First-principles data

At the r²SCAN on rescaled RPBE geometries level, S in an interstitial position in Co (space group P63/mmc) (FM order, most stable configuration, 7 Co around S, S from H2S decomposition with H2 evolution) (remark: not checked against measurements; this functional tends to overestimate metals' moments) shows a solution energy without ZPE correction of 2.95 eV and a ZPE-corrected solution energy (ZPE from RPBE) of 2.89 eV.

At the r²SCAN+rVV10 on rescaled r²SCAN geometries level, Cl in an interstitial position in TaN (space group P-6m2) (lowest-energy site, Cl kicks out N and occupies its site, Cl coordinated by 6 Ta and 4 N, host N displaced off-lattice, Cl referenced to gas-phase Cl2) (remark: not checked against measurements; the small cell strains the interstitial, raising its energy) shows a solution energy without ZPE correction of 9.04 eV and an energy of dissolution (r2SCAN ZPVE included) of 9.11 eV.

According to PBEsol on r²SCAN geometries, an Ir atom occupying a C lattice site in TaC (space group Fm-3m) (chemical potentials bounded by the elemental phases or spontaneous vacancy formation, competing compounds not considered) (remark: not checked against measurements) has an Ir impurity formation energy in the Ta-rich limit, referenced to bulk Ir of 4.61 eV and an Ir impurity formation energy in the C-rich limit, referenced to bulk Ir of 5.04 eV.

At the RPBE on rescaled r²SCAN geometries level, Br in an interstitial position in ZrN (space group Fm-3m) (lowest-energy site, kick-out configuration with Br on the N site, Br coordinated by 4 N and 6 Zr, host N displaced from lattice sites, Br referenced to Br2 gas) (remark: not checked against measurements; the small cell strains the interstitial, raising its energy) shows a solution energy without ZPE correction of 8.98 eV and an energy of dissolution (r2SCAN ZPVE included) of 9.02 eV.

According to PBEsol on r²SCAN geometries, an In atom occupying a Si lattice site in Mo3Si (space group Pm-3n) (chemical potentials bounded by the elemental phases or spontaneous vacancy formation, competing compounds not considered) (remark: not checked against measurements) has an In impurity formation energy in the Mo-rich limit, referenced to bulk In of 0.77 eV and an In impurity formation energy in the Si-rich limit, referenced to bulk In of 2.25 eV.

At the r²SCAN+rVV10 on rescaled r²SCAN geometries level, the bound O–vacancy pair, with the vacancy on the Nb site, in NbC (space group Fm-3m) (O coordinated to 5 Nb, host C in off-lattice positions, vacancy formation energy included, O referenced to O2 gas and removed Nb to elemental Nb) (remark: not checked against measurements; the defect's cell may have distorted, which slightly raises its energy) shows a solution energy without ZPE correction of 2.18 eV and an energy of dissolution (r2SCAN ZPVE included) of 2.19 eV.

According to r2SCAN meta-GGA, Si in an interstitial position in Ta2AlC (space group P63/mmc) (remark: not checked against measurements) has an E_sol(Si) vs. bulk Si of 2.02 eV.

According to RPBE on r²SCAN geometries, titanium interstitial in amorphous Cu50Zr50 (initial guess: largest voids, structure relaxed, mean across sites) (remark: not checked against measurements; a learned potential made the glass) has an incorporation energy with respect to bulk Ti of 0.56 eV and a solution energy at the easiest hop's saddle against bulk Ti of 1.20 eV.

At the rev-vdW-DF2 on r²SCAN+rVV10 geometries level, one H2 molecule in a-Na2Si2O5 (site of lowest insertion energy in one supercell, nearest atom of the unperturbed glass 2.83 Å from its center, tightest contact H–O 2.53 Å) (remark: not checked against measurements; a learned potential made the glass) shows an insertion energy (from the gas phase, negative when bound) of -0.15 eV.

At the optB86b-vdW on r²SCAN geometries level, a W atom occupying a Si lattice site in Pd2Si (space group P-62m) (energetically preferred site among the inequivalent ones) (remark: not checked against measurements) shows a W impurity formation energy, referenced to bulk W and bulk Si of 3.49 eV.

According to PBEsol on r²SCAN geometries, an Ir atom occupying a Ti lattice site in Ti2CN (space group I41/amd) (chemically ordered alloy) (remark: not checked against measurements) has an Ir impurity formation energy, referenced to bulk Ir and bulk Ti of 5.16 eV.

At the r2SCAN meta-GGA level, an Au atom occupying a Nb lattice site in NbB2 (space group P6/mmm) (remark: not checked against measurements; the ideal crystal is unstable in this method) shows an Au impurity formation energy, referenced to bulk Au and bulk Nb of 5.51 eV.

At the RPBE on rescaled r²SCAN geometries level, P in an interstitial position in CoSi2 (space group Fm-3m) (lowest-energy site, kick-out configuration with P on the Co site, P coordinated by 1 Co and 8 Si, host Co displaced from lattice sites, P referenced to P2 gas) (remark: not checked against measurements) shows a solution energy without ZPE correction of 0.41 eV and an energy of dissolution (r2SCAN ZPVE included) of 0.44 eV.

At the r2SCAN meta-GGA level, a W atom occupying a Si lattice site in ZrSi2 (space group Cmcm) (most favorable crystallographically distinct site, rich conditions limited only by the pure elements or spontaneous vacancies, no other intermetallics or compounds included) (remark: not checked against measurements) shows a W impurity formation energy in the Zr-rich limit, referenced to bulk W of 1.57 eV and a W impurity formation energy in the Si-rich limit, referenced to bulk W of 2.36 eV.

According to PBEsol on r²SCAN geometries, a Re atom occupying a Ti lattice site in RuTi (space group Pm-3m) (chemical potentials bounded by the elemental phases or spontaneous vacancy formation, competing compounds not considered) (remark: not checked against measurements; may not be converged with the cell's size) has a Re impurity formation energy in the Ru-rich limit, referenced to bulk Re of 0.88 eV and a Re impurity formation energy in the Ti-rich limit, referenced to bulk Re of 2.39 eV.

At the PBEsol on r²SCAN geometries level, an extra Mn atom in porous organosilicate glass (SiCOH) with two methyl groups to three Si (charge 0, mean over cells' lowest sites) (remark: not checked against measurements; the glass is a bond-switching model) shows an incorporation energy with respect to bulk Mn of 3.41 eV and a solution energy (atomic Mn reference) of -1.14 eV.

According to r2SCAN meta-GGA, a Li atom occupying a Ni lattice site in Ni3Si (space group Pm-3m) (remark: not checked against measurements) has a Li impurity formation energy, referenced to bulk Li and bulk Ni of 0.35 eV.

According to r2SCAN meta-GGA, a Li atom occupying a Mo lattice site in Mo3Al (space group Pm-3n) (remark: not checked against measurements) has a Li impurity formation energy, referenced to bulk Li and bulk Mo of 1.88 eV.

At the RPBE on rescaled r²SCAN geometries level, C in an interstitial position in RhSi (space group Pnma) (most stable site, C taken from diamond) (remark: not checked against measurements) shows a solution energy without ZPE correction of 3.09 eV.

According to HSE06 on r²SCAN geometries, an extra Co atom in amorphous sp²-bonded BN (charge +2, Fermi level at mid-gap, mean over cells' lowest sites) (remark: not checked against measurements; the glass is a bond-switching model; the glass settled further in some cells) has a solution energy (atomic Co reference) of -2.25 eV.

At the RPBE on r²SCAN geometries level, Ge on B's site in ZrB2 (space group P6/mmm) (rich limits set by the pure elements or spontaneous vacancies, ignoring other compounds) (remark: not checked against measurements; may not be converged with the cell's size) shows a Ge impurity formation energy in the Zr-rich limit, referenced to bulk Ge of 1.79 eV and a Ge impurity formation energy in the B-rich limit, referenced to bulk Ge of 3.28 eV.

According to RPBE on r²SCAN geometries, Os in an interstitial position in Ti3SiC2 (space group P63/mmc) (remark: not checked against measurements) has an E_sol(Os) vs. bulk Os of 1.07 eV.

At the r2SCAN meta-GGA level, boron interstitial in amorphous Ru72B28 (initial guess: largest voids, structure relaxed, mean across sites) (remark: not checked against measurements; a learned potential made the glass) shows an incorporation energy with respect to bulk B of -0.70 eV and a solution energy at the easiest hop's saddle against bulk B of 0.34 eV.

At the PBEsol on r²SCAN geometries level, indium interstitial in amorphous W2C (initial guess: largest voids, structure relaxed, mean across sites) (remark: not checked against measurements; a learned potential made the glass; an estimate, as the glass settled further at some sites) shows an incorporation energy with respect to bulk In of 2.16 eV.